First-principles data

- asymmetric 35.4° grain boundary (1 -4 1)/(-11 -4 5) (Σ27) in fcc Rh: r²SCAN V$_{xs}$/A 0.34 Å, minimum Rh-Rh distance 2.44 Å
- asymmetric 35.4° grain boundary (1 -4 1)/(-11 -4 5) (Σ27) in fcc Ir: r²SCAN V$_{xs}$/A 0.39 Å, minimum Ir-Ir distance 2.48 Å
- asymmetric 52.2° grain boundary (3 -4 0)/(2 -11 10) (Σ75) in CsCl-type RuAl: r²SCAN V$_{xs}$/A 0.36 Å, minimum Al-Al distance 2.46 Å, shortest Al–Ru interatomic distance 2.38 Å, minimum Ru-Ru distance 2.37 Å